We ran HSE06 on a (100) slab of PdAg2 (space group No. 62) (d_slab = 11.5 Å) and found that its calculated VBM–CBM gap is 0.00 eV.
When Ga2SeS4 (space group No. 87) is calculated with LC-ωPBE, the calculated VBM–CBM gap is 7.69 eV.
We ran HISS on V5Ge (space group No. 65) and found that its calculated VBM–CBM gap is 0.00 eV.
We ran r²SCAN on CaY2HfP4 (space group No. 10) and found that its calculated VBM–CBM gap is 0.00 eV.
When CoPt2 (space group No. 141) is calculated with HSE06, the calculated VBM–CBM gap is 0.00 eV.
When a (100) slab of GaAl2As3 (space group No. 31) (d_slab = 12.1 Å) is calculated with HISS, the calculated VBM–CBM gap is 1.92 eV.
When Sr4Zn2Sb3P (space group No. 8) is calculated with HSE06, the calculated VBM–CBM gap is 0.70 eV.
We ran PBEsol on a (010) slab of NiCu5 (space group No. 38) (d_slab = 3.8 Å) and found that its calculated VBM–CBM gap is 0.00 eV.
We ran HSE06 on ScGaIn6Al2N10 (space group C2) and found that its calculated VBM–CBM gap is 1.57 eV.
When GeC2N4 (space group No. 224) is calculated with GW (G0W0 from r2SCAN), the calculated VBM–CBM gap is 6.93 eV.
We ran r2SCAN+SOC on a (100) slab of NbMo (space group No. 129) (d_slab = 6.8 Å) and found that its calculated VBM–CBM gap is 0.00 eV.
We ran HSE06 on Ta3Ru4Al (space group P4/mmm) and found that its calculated VBM–CBM gap is 0.00 eV.